Simulation summary

Hf₄TaC₅ [I4/mmm, tetragonal] was studied in LDA, where its E_form equals -0.98 eV per atom.
Ag₂Sn₃ [P-3m1, trigonal] was studied in vdW-DF (remark: doubtful: it includes the strain energy of another functional's geometry), where its E_form equals 0.18 eV per atom.